Computed values

HISS+SOC gives Pb3GeO8 in R-3 a cell volume per atom of 11.1 A^3/atom.
PBEsol predicts that Sc$_2$Se$_3$ (scandium(III) selenide) in R$\bar{3}$c has a bulk modulus B$_0$ of 71 GPa.
BEEF-vdW predicts that As$_4$Ga$_2$In$_3$Sb in R3m (+2% isotropic strain within the (0001) plane) has a lowest zone-centre optic mode frequency (negative when imaginary) of 27.77 1/cm.
MS1 predicts that CuC$_2$N$_3$ (copper(I) dicyanamide) in Cmcm has an electron effective mass m* of 0.38 mₑ.
SevenNet-0 (machine-learned potential) gives Hg2SnSiBi4 in I-4 a c$_{44}$ of 5.23 GPa, a Voigt-Reuss-Hill Poisson ratio ν$_{VRH}$ of 0.428, a longitudinal sound speed in the polycrystalline material of 2.194 km s⁻¹, a transverse sound velocity v$_t$ of the polycrystalline aggregate of 0.777 km s⁻¹ and a Θ$_D$ (elastic) of 78.23 K.
rVV10 predicts that GaI$_2$InSe$_2$ in Cm has a lowest zone-centre optic mode frequency (negative when imaginary) of 29.92 1/cm.
evGW0@r2SCAN gives GeSi$_7$ in Cm (-2.4% isotropic strain within the (001) plane) a calculated E$_{gap}$ of 0.86 eV.
rev-vdW-DF2 gives Ge$_4$Ni$_2$TiZr in P4mm (pressure: 15 GPa) a cell volume per atom of 14.1 A^3/atom.